entrance complex for the Ir(PF$_{3}$)$_{4}$ + H$_{2}$ abstraction channel of the gas-phase H + IrH(PF$_{3}$)$_{4}$ reaction, S = 1/2 by PW6B95-D3(BJ)//ωB97X-D3(BJ) (remark: not checked against measurements; strong spin-orbit coupling is left out) => relative enthalpy ΔH at 298 K (isolated reactants taken as zero) -0.3 kJ/mol
non-crystalline Ga-Zn oxide of metal composition Ga:Zn = 5:1, O atom (bonded to 3 Ga; 3.85 Å from the defect) at an O vacancy (charge +2; the missing O was bonded to 3 Ga; nearest metals Ga at 1.8 Å, Ga at 2.4 Å, Ga at 2.6 Å, Ga at 2.9 Å and Ga at 3.3 Å) by LAK on r2SCAN geometries (remark: such values missed their lab check; a learned potential made the glass; includes a lasting rearrangement of the glass) => C_Q(¹⁷O) 5.62 MHz
c-silicon, Co$_{\mathrm{i}}$-Zn$_{\mathrm{Si}}$, charge 0, spin 1/2, about Cs symmetry, nucleus: Si with 3 Si at 2.33 to 2.37 Å, 1 Zn at 2.44 Å and 1 Co at 2.64 Å, 2.64 Å from the atom with the most spin, mean of 2 alike by r2SCAN on HSE06 geometries (remark: the ground state is unsure; may be spin-contaminated; the isotropic part lacks core polarization) => ²⁹Si Fermi contact term -32.0 MHz, axial component b of the ²⁹Si hyperfine tensor (A∥ = a + 2b) 2.95 MHz
cyclo[C(CH$_{2}$CH$_{3}$)(O)CHCCHCH]* + O* → cyclo[C(CH$_{2}$CH$_{3}$)(O)CHCCCH]* + OH* on Ir(100) by harmonic transition-state theory on optB88-vdW//rev-vdW-DF2 (remark: the same calculation in rev-vdW-DF2 missed its lab check on barriers) => log10 of the forward rate constant in site⁻¹ s⁻¹ at 200 °C and unit coverages 1.0, log10 of the forward rate constant in site⁻¹ s⁻¹ at 300 °C and unit coverages 3.1, log10 of the forward rate constant in site⁻¹ s⁻¹ at 400 °C and unit coverages 4.6, lg(k$_{rev}$/s⁻¹) at 300 °C, site-normalised, unit coverages 2.4
beta-Si$_{3}$N$_{4}$ (0001) (clean surface), N atom (bonded to N, and to N and Si of the surface) of intact adsorbed N2O, areal coverage of 0.67 per square nanometer by r2SCAN ΔSCF on r2SCAN+rVV10 geometries (remark: not checked against measurements; the surface is metastable, as it has a lower form; less sure, as electrons probably drifted into a level that the hole pulls down) => N 1s core-level shift (CLS) from N bonded to N in the free N$_{2}$O molecule -1.23 eV, final-state relaxation contribution to the N 1s chemical shift referenced to N bonded to N in the free N$_{2}$O molecule -3.31 eV
wurtzite gallium(III) nitride, V$_{\mathrm{N}}$-In$_{\mathrm{Ga}}$, charge 0, spin 1/2, about Cs symmetry, nucleus: Ga with 4 N at 1.93 to 1.95 Å, 3.14 Å from the atom with the most spin by DD-PBE0 on HSE06 geometries => nuclear quadrupole coupling constant (NQCC) of gallium-69 3.04 MHz, net spin within the atom's Voronoi cell 0.012 electrons
bixbyite indium sesquioxide, Hg$_{\mathrm{In}}$ center, charge 0, spin 1/2, on the In site with 6 O at a mean 2.19 Å, about C2 symmetry, nucleus: O with 1 Hg at 2.13 Å and 3 In at 2.19 to 2.23 Å, with the most spin, mean of 2 alike by PBEsol on HSE06 geometries => ¹⁷O A$_{iso}$ -32.4 MHz, electron–nuclear dipolar coupling constant T for ¹⁷O (A∥ = A$_{iso}$ + 2T) -29.2 MHz, e²qQ/h for ¹⁷O -4.79 MHz, net spin within the atom's Voronoi cell 0.182 electrons
rupture of the Si-N bond of Si(NH$_{2}$)$_{3}$-N(SiH$_{3}$)$_{2}$ (cluster model of silicon nitride) in aqueous solution by H$_{2}$O$_{2}$ with its O-O bond kept, explicit solvation by 3 further H2O, 1 mol dm⁻³ etchant, by an associative mechanism by B3LYP-D4/C-PCM (remark: this method missed its lab check; probably overstates the barrier, as another protonated group would leave first; rough, as its top isn't a saddle; ωB97M-V's Si-N barriers are far below those from measured etch rates) => free-energy increase ΔG at 25 °C between the two states identified by ωB97M-V as setting the barrier 83.1 kJ/mol
interstitial O near the interface of SiO$_{2}$ on the polar faces of 4H-SiC, 0.3 Å into the 4H-SiC from interface 1, the Si face, (0001), of 4H-SiC against SiO2, bonded to 1 C + 1 Si at charge 0, bonded to 2 Si at charge -2, Fermi level at the VBM of 4H-SiC, against O2 molecules by HISS (remark: one site in one model; not checked against measurements) => formation energy of the 0 charge state -1.02 eV
diamond-cubic germanium, C$_{\mathrm{Ge}}$-C$_{\mathrm{Ge}}$, M$_{tot}$ = 0 μ_B at q = -2, M$_{tot}$ = 1 μ_B at q = -3, metastable state at q = -2 by DD-r2SCAN (remark: the pair isn't bound at some charges) => offset ΔQ of the potential energy curve minima for charge states -2 and -3 1.87 amu^½ Å, largest atomic displacement between the -2 and -3 charge states 0.09 angstrom
amorphous In-Ga-Zn-O (In:Ga:Zn = 2:3:1), Ga atom (bonded to 4 O; 3.93 Å from the defect) at an O vacancy holding one H (charge -1; as H on metal; the missing O was bonded to 2 In and 2 Ga; nearest metals In at 1.6 Å, In at 2.1 Å, Ga at 2.2 Å, Ga at 2.3 Å and Zn at 3.4 Å) by LAK on r2SCAN geometries (remark: such values missed their lab check; a learned potential made the glass; metals trap two of the electrons, and in HSE06 such forms are almost never as stable as charge +1) => C_Q(⁷¹Ga) 21.0 MHz
outward fluorine transport at the (110)-oriented copper surface, 1.8 F nm⁻², emergence from the most stable subsurface site (2.15–4.3 Å deep) to the most stable surface site by RPBE on rescaled rev-vdW-DF2 geometries (remark: not checked against measurements; a whole plane shifted sideways, so it may depend on the slab's size; metastable, as a structure with a displaced host atom lies lower; the saddle leads to a state with a displaced host atom; not the effective barrier, as the route passes a lower minimum that would trap the atom) => energy of the saddle point relative to the starting site, without zero-point energy 0.04 eV
phosphorus substituted on a Ti site at the CSL interface between C54-type TiSi$_{2}$(001) and Ru(0001), 0.79 nm² of interface per impurity atom, 1:3 surface cell coincidence, in-plane misorientation 29.9°, Ru slab strained by 2% and 1.4%, a axis shortest and c axis longest by PBEsol (remark: not checked against measurements; an idealized interface, with no sites tried inside the Ru) => solute segregation energy to the energetically preferred site from a substitutional site in bulk TiSi$_{2}$ (negative if bound) -2.08 eV
product complex of the gas-phase ligand exchange Ru(acac)2(CO)2 + AlH3 → RuH(acac)(CO)2 + AlH2(acac), singlet; acac: acetylacetonate by ωB97X-D3(BJ) => order of the additional oxygen-aluminum bond between the two reacting species from Mayer analysis 0.41, Σq_Hirshfeld (atoms of reactant 1) 0.07 e
monoclinic zirconium oxide, N$_{\mathrm{O}}$-Mg$_{\mathrm{Zr}}$, charge +2, spin 1/2, on the O site with 3 Zr at a mean 2.09 Å, about C1 symmetry, nucleus: O with 1 N at 1.31 Å and 2 Zr at 2.17 to 2.47 Å, 1.31 Å from the atom with the most spin by HSE06 => p-orbital spin population in the atom's PAW sphere 0.164 electrons
clean GaAs(110), reaction Zn(C2H5)2(g) → ZnC2H5* + C2H5* (dissociative adsorption; ZnC2H5 goes to the As atom and C2H5 to the Ga atom) at two top atoms that face each other across a trough (bare Ga and bare As), 1.35 nm² cell by RPBE//r2SCAN+rVV10 (remark: not checked against measurements) => pre-reaction adsorption energy, negative when bound 0.35 eV, energy change on going from the separated reactants to the product 0.06 eV